DFT results

When barium tin phosphide (Ba₃Sn₂P₄) (P2₁/c) is calculated with r2SCAN+rVV10, the shortest Sn–P distance is 2.49 Å and the shortest Ba–P distance is 3.18 Å.
When YSc₃Hf intermetallic (Pmma) is calculated with r²SCAN, the minimum Sc–Sc interatomic distance is 2.85 Å, the shortest Y–Sc distance is 3.13 Å and the shortest Sc–Hf distance is 3.25 Å.
When cesium calcium vanadium sulfide (CsCaVS₄) (P2₁/m) is calculated with r2SCAN+rVV10, the shortest V–S distance is 2.12 Å, the shortest Ca–S distance is 2.83 Å and the shortest Cs–S distance is 3.43 Å.
When Mg₄Au₂Ga₅ intermetallic (P2/m) is calculated with r²SCAN, the shortest Au–Ga distance is 2.62 Å, the minimum Ga–Ga interatomic distance is 2.66 Å and the shortest Mg–Au distance is 2.76 Å.